According to r²SCAN, CuMg2InS4 (I-42m) has a total (electronic + ionic) dielectric constant of 7.9. According to r2SCAN and r2SCAN+rVV10, cubic MgCd₃Se₄ (P-43m) has a total (electronic + ionic) dielectric constant of 8.8. According to r2SCAN+U and HSE06, tetragonal Rb₂CoF₄ (I4/mmm) has a total (electronic + ionic) dielectric constant of 5.9. At the r2SCAN and PBEsol level, orthorhombic Gd₃ONTe₂ (Pnma) shows a total (electronic + ionic) dielectric constant of 20.9.